Calculated properties

TaBaNO2 (P4mm) by RPA@r2SCAN => energy of formation -2.56 eV per atom
MnInCu2Se4 (I-42m) by r2SCAN => energy of formation -0.56 eV per atom